formula  system  theory  remark  solution energy (taking up monoclinic ZrO2 and giving off monoclinic HfO2) [eV per Zr]  E_vac offset change vs. undoped film (dopant-side face − far face) [eV]
free-standing (-111) slab of monoclinic (P21/c) HfO2 with 6 cation layers  bare, doped with 1 Zr for Hf per 44 Å² cell, dopants in the second cation layer  r²SCAN+rVV10  not checked against measurements  0.004  -0.03